DFT results

[DFT-PBEsol] VPd3 (space group Pm-3m), spins parallel: density of states within about 0.4 eV of the Fermi energy = 1.002 states/eV per atom, spin polarization P close to the Fermi level = 75.71 %, max. atomic spin moment ms = 1.295 μB
[hybrid DFT (HSE06)] Ni₂FeCa₄C₅ (space group C2/m, #12), under biaxial strain of +3% in the (001) plane, other dimensions fixed (remark: not the ground state): density of states within about 0.4 eV of the Fermi energy = 0.152 states/eV per atom, spin polarization P close to the Fermi level = -1.31 %, max. atomic spin moment ms = 2.877 μB